Ti2HfN3 (Immm); PBEsol+DMFT; maximum dynamically screened moment of a d shell in the paramagnetic state: 0.126 μB; maximum short-time (τ = 0) d-shell moment: 1.446 μB; QP mass enhancement: 1.201
Y<sub>4</sub>Fe<sub>4</sub>BC<sub>3</sub> (I4mm); PBEsol+DMFT; maximum dynamically screened moment of a d shell in the paramagnetic state: 0.266 μB; maximum short-time (τ = 0) d-shell moment: 1.716 μB; QP mass enhancement: 1.235